Calculated properties

[RPBE ΔSCF on r2SCAN+rVV10 geometries] pristine Mo(110), surface Mo atom (bonded to 10 Mo, and to C and Al of the adsorbate; 0.1 Å above the adsorbate-free surface's top heavy atom) beside intact adsorbed AlHMe2, coverage 0.89 per nm² (remark: its lab check passed, but had no case like this; partly dissociated, with a bond stretched by over 18%; at best metastable, as a reacted form is lower): core-level Mo 3d5/2 binding energy (from the Fermi level, calibrated to one measured line) = 227.64 eV, core-level Mo 3d5/2 binding-energy shift (relative to the substrate's own line) = -0.25 eV